First-principles data

1. CaReN$_3$ (space group Cc, #9): r2SCAN meta-GGA formation energy -0.5 eV per atom
2. BaBi3Fe4O12 (space group Pm): r²SCAN+U formation energy -1.6 eV per atom
3. CrPt2Zn2 (space group I4mm): DFT (PBE) formation energy -0.4 eV per atom
4. LiEuF$_3$ (space group P6$_3$/m, #176): r2SCAN meta-GGA formation energy -3.7 eV per atom